Computed values

At the r2SCAN+rVV10 level, a gain peak (mostly the antisymmetric C-H stretch of CH3 bonded to N; the higher in wavenumber of 2 such) in the infrared difference spectrum (after less before, reacting groups only, field normal to the surface, 20 cm-1 line width) of the step Hf-O-H* + Hf(NMe2)4 → Hf-O-Hf(NMe2)3* + HNMe2 (earlier: HfCl4 binds at O-H and loses Cl as HCl, then H2O replaces the grafted group's Cl with OH, releasing HCl (three times)) on hydroxylated (101) face of α-cristobalite SiO2 with 4.9 OH nm⁻² present as single silanols (cell area 1.6 nm²) (remark: not checked against measurements; the product may have lower forms) shows an infrared intensity per cell of a single line as high as the gain peak of 18 km/mol.
At the r2SCAN+rVV10 level, a gain peak (mostly the antisymmetric deformation of CH3 bonded to Al) in the infrared difference spectrum (after less before, reacting groups only, field normal to the surface, 20 cm-1 line width) of the step AlMe3 → AlMe2* + Me* on pristine Mo(110) (cell area 1.1 nm²) (remark: not checked against measurements; the product may have lower forms) shows an infrared intensity per cell of a single line as high as the gain peak of 3.0 km/mol.
According to r2SCAN+rVV10, a gain peak (mostly the antisymmetric C-H stretch of CH3 bonded to N; the lower in wavenumber of 2 such) in the infrared difference spectrum (after less before, reacting groups only, field normal to the surface, 20 cm-1 line width) of the step HfCp(NMe2)3 → Hf(C5H5)(NMe2)2* + NMe2* on bare p(2x2) Si(100) slab with buckled Si–Si dimers (cell area 1.2 nm²) (remark: not checked against measurements; the product may have lower forms) has an infrared intensity per cell of a single line as high as the gain peak of 16 km/mol.
At the r2SCAN+rVV10 level, a gain peak (mostly the umbrella of CH3 bonded to N) in the infrared difference spectrum (after less before, reacting groups only, field normal to the surface, 20 cm-1 line width) of the step SiMe3(NMe2) → SiMe3* + NMe2* on bare Rh(111) (1.0 nm² cell) (remark: not checked against measurements; the product may have lower forms) shows an infrared intensity per cell of a single line as high as the gain peak of 3.3 km/mol.
According to r2SCAN+rVV10, a gain peak (mostly the antisymmetric C-H stretch of CH3 bonded to N; the 2nd highest in wavenumber of 3 such) in the infrared difference spectrum (after less before, reacting groups only, field normal to the surface, 20 cm-1 line width) of the step O-H* + Hf(NMe2)4 → O-Hf(NMe2)3* + HNMe2 on (0001) face of 4H-SiC with each surface silicon capped by a single OH group (cell area 1.0 nm²) (remark: not checked against measurements; an idealized termination; the product may have lower forms) has an infrared intensity per cell of a single line as high as the gain peak of 11 km/mol.
According to r2SCAN+rVV10, a gain peak (mostly the C-H stretch of CH3 bonded to N; the 4th highest in wavenumber of 4 such) in the infrared difference spectrum (after less before, reacting groups only, field normal to the surface, 20 cm-1 line width) of the step Ta(NMe2)5 → Ta(NMe2)4* + NMe2* on pristine Ru(0001) (cell area 1.0 nm²) (remark: not checked against measurements; the product may have lower forms) has an infrared intensity per cell of a single line as high as the gain peak of 29 km/mol.
At the r2SCAN+rVV10 level, a gain peak (mostly the O-H stretch of weakly hydrogen-bonded OH bonded to Ga) in the infrared difference spectrum (after less before, reacting groups only, field normal to the surface, 20 cm-1 line width) of the step H2O(g) → OH* + H* (at two bonded surface atoms (bare Ga and bare N)) on clean GaN (10-10) (cell area 1.3 nm²) (remark: not checked against measurements; the product may have lower forms) shows an infrared intensity per cell of a single line as high as the gain peak of 1.1 km/mol.